WC predicts that GaIr2Sr2Ge [P4mm] has a DOS within ~0.4 eV of EF of 0.490 states/eV per atom.
vdW-DF-cx predicts that neutral Pd on the Al site (8-fold site) in Al6CuPd5 [P2/m] (24-atom cell) has a DOS within ~0.4 eV of EF of 0.296 states/eV per atom.
PBEsol predicts that a neutral Hf vacancy (site 1 of 2) in HfAs [R3m] (28-atom cell) has a DOS within ~0.4 eV of EF of 0.385 states/eV per atom.
PBEsol predicts that a neutral Hf vacancy (8-fold site) in Hf2CoCu3Al2 [P3m1] (32-atom cell) has a DOS within ~0.4 eV of EF of 0.560 states/eV per atom.
MGGAC predicts that a neutral Ga vacancy (next to 6 Mg and 3 Sc) in GaScMg [P31m] (27-atom cell) has a DOS within ~0.4 eV of EF of 0.363 states/eV per atom.
HSE06 gives Al3Zr2Sc [Imma] a DOS within ~0.4 eV of EF of 0.566 states/eV per atom.
r2SCAN gives InSc2YN [P4/mmm] a DOS within ~0.4 eV of EF of 0.476 states/eV per atom.
HSE06 predicts that neutral N on the S site in Sc2NS [P63/mmc] (32-atom cell) has a DOS within ~0.4 eV of EF of 0.281 states/eV per atom.